When a (0 1 0)-oriented surface of YScIn$_{2}$N$_{4}$ [Cm] (film thickness 8.3 Å) is calculated with PBE, the EA is 3.8 eV.

When the (11-20) surface of CdGePAs [R3m] (8.2 Å film) is calculated with PBEsol, the calculated band gap E$_{g}$ is 0.4 eV.